Computed values

formula	symmetry	theory	incompressibility [GPa]
Sr2SiGeH12	R-3m	GGA-PBEsol	46
CdSiPAs	Cc	GGA-PBEsol	75
La2TaNbO8	Cm	MACE-MPA-0+D3(BJ) (machine-learned potential)	133
SrPbSe2	R-3m	GGA-PBEsol	49
CdZn2HgSe3Te	Cm	PET-OMAD-S (machine-learned potential)	53
MgZnSe2	Pmn21	GGA-PBEsol	55
Au8Sn	I4/mmm	r²SCAN	135
Ti5In	Cmmm	PET-MAD-S 1.6 (machine-learned potential)	99
VW3N4	Imm2	SevenNet-l3i5 (machine-learned potential)	289
YSc2N3	P4/nmm	GGA-PBEsol	190
SnNi2Se3	P-3m1	GGA-PBEsol	69
InAl5P2Sb4	Cm	PET-OMat-S (machine-learned potential)	53